DFT results

With HISS, we obtain for Zn2CuY3(101) (space group P4/mmm, No. 123) (13.2-Å-thick slab) a DOS near EF (about ±0.2 eV) of 0.593 states/eV per atom.